Calculated properties

[r2SCAN] InGaZnO4 in a low-density amorphous state at 5.53 g/cm³, O atom (bonded to 3 In and 1 Zn; 2.97 Å from the defect) at an O vacancy (charge 0; the missing O was bonded to 1 In, 1 Ga and 1 Zn; nearest metals Ga at 1.6 Å, In at 1.8 Å, Zn at 1.9 Å, Zn at 3.1 Å and Zn at 3.1 Å) (remark: such values missed their lab check; a learned potential made the glass; includes a lasting rearrangement of the glass): ¹⁷O quadrupolar coupling constant C_Q = 2.81 MHz, quadrupolar asymmetry = 0.37
[PBEsol ΔSCF on r2SCAN+rVV10 geometries] α-cristobalite SiO2(101) with 4.9 Q³ silanols/nm², Si atom (in C4H12NSi; bonded to 2 H and N, and to O of the surface) of the adsorbed product of the step O-H* + SiH2(NEt2)2 → O-SiH2(NEt2)* + HNEt2, adsorption density 0.61 nm⁻² (remark: not checked against measurements; the product may have lower forms): core-level Si 2p3/2 binding-energy shift (relative to Si bonded to 2 H and 2 N in gaseous SiH2(NEt2)2) = 1.25 eV
[PBEsol ΔSCF on r2SCAN+rVV10 geometries] adsorbate-free Ru (0001) facet, F atom (bonded to 3 Ru of the surface) of adsorbed atomic F, adsorption density 0.99 nm⁻² (remark: not checked against measurements): chemical shift of the fluorine 1s binding energy relative to fluorine bonded to hydrogen in HF vapour, corrected by adding the work function of the adsorbate-free surface = -5.83 eV
[harmonic transition-state theory on rev-vdW-DF2] the reaction SiBrI* → SiBr* + I* on Si-terminated tetragonal MoSi2(112) (remark: this method missed its lab check on barriers): log10 of the forward rate constant in s⁻¹ at 200 °C = 11.7, log10 of the forward rate constant in s⁻¹ at 300 °C = 11.8, log10 of the forward rate constant in s⁻¹ at 400 °C = 11.9
[r2SCAN on r2SCAN+rVV10 geometries] OH-terminated m-HfO2(-111) (terminal OH: 2.3 nm⁻², bridging OH: 2.3 nm⁻²), surface Hf atom (bonded to 6 O, and to O of the adsorbate; 1.7 Å below the adsorbate-free surface's top heavy atom) beside adsorbed atomic O, adsorption density 0.76 nm⁻²: atoms-in-molecules (AIM) charge on Hf in the ground state = 2.65 e, QTAIM charge of Hf in the presence of the core hole, including the hole's charge = 2.79 e
[RPBE + defect scattering theory] Mo3Al intermetallic [Pm-3n, no. 223], Al_i (remark: not checked against measurements; a host atom left its site as it relaxed; another form may be the real one): Δρ_0/c in the dilute limit = 52.2 μΩ cm per at.%
[RPBE on rescaled rev-vdW-DF2 geometries] layer of atomic O on the Cu(111) surface, oxygen coverage 5.9 nm⁻² (remark: the same calculation in rev-vdW-DF2 missed its lab check on pure metals): mean adsorption energy per O atom (O taken from gaseous H2O minus H2, negative if exothermic) = 1.05 eV
[r2SCAN ΔSCF] diamond cubic Si [Fd-3m], Sn on Si's site next to interstitial N, charge -1, atom: Sn with 4 Si at 2.55 to 2.61 Å, part of the defect (remark: such values missed their lab check, which had only other elements; one k-point can split like atoms by about 0.3 eV): Sn 3d core-level shift with respect to Sn_Si in the 0 charge state = -0.10 eV, initial-state contribution to the Sn 3d core-level shift relative to substitutional Sn on the Si site in charge state 0 = -0.10 eV, final-state contribution to the Sn 3d core-level shift relative to Sn on the Si site in charge state 0 = 0.00 eV
[r2SCAN on HSE06 geometries] α-Al2O3 [R-3c], C on Al's site, charge +3, spin 1, about C1 symmetry, nucleus: O with 4 Al at 1.87 to 2.06 Å, 2.44 Å from the atom with the most spin: net unpaired spin inside the atomic Voronoi polyhedron = 0.184 electrons
[ωB97M-V//ωB97X-D3(BJ)] gas-phase dissociation ZrCp(NMe2)2⁺ → ZrCp(NMe2)⁺ (rearranged) + NMe2 (remark: not checked against measurements): dissociation energy D_0 = 3.79 eV
[B3LYP-D4/C-PCM] aqueous-phase peracetic acid oxidation of the Ge-Sn bond in a GeF3-SnH3 cluster representing GeSn, microsolvated by 3 additional H2O, c(etchant) = 1 mol/L, oxidation in multiple steps (remark: this method missed its lab check): free energy rise between the two structures that determine the ωB97M-V barrier (25 °C) = 55.8 kJ/mol
[RPBE//rev-vdW-DF2] reaction Me-amd* → CH3CNCH3* + CH3N* on Ni/Si-terminated NiSi(111), Me-amd: N,N'-dimethylacetamidinate: activation barrier relative to the adsorbed reactant = 0.65 eV